DFT results

- YPt3B2 (space group P6/mmm): PBEsol (remark: without LO-TO splitting) highest phonon wavenumber at q = 0 (without LO–TO splitting) 564 cm-1
- orthorhombic NaHSe (sodium hydrogen selenide) (space group Ama2, no. 40): PBEsol (remark: without LO-TO splitting) highest phonon wavenumber at q = 0 (without LO–TO splitting) 2289 cm-1
- Ca2Pd3Au (space group R-3m): HSE06 (remark: without LO-TO splitting) highest phonon wavenumber at q = 0 (without LO–TO splitting) 228 cm-1
- tetragonal V4NbGe4 (space group I4/m, no. 87): PET-OMat-S (machine-learned potential) (remark: without LO-TO splitting) highest phonon wavenumber at q = 0 (without LO–TO splitting) 278 cm-1